With GFN1-xTB (tight binding), we obtain for Sn2GeSi9 (P3m1, no. 156) ([0001] axis strained uniaxially by +2.4%) an energy relative to the unstrained cell of 5.672 meV/atom and a uniaxial stress, positive in tension of 2.997 GPa.
With r²SCAN, we obtain for ordered Ge0.6Si0.4 (R-3m, no. 166) (+3% equibiaxial strain in (0001)) an energy relative to the unstrained cell of 22.92 meV/atom and a mean in-plane stress, positive in tension of 5.338 GPa.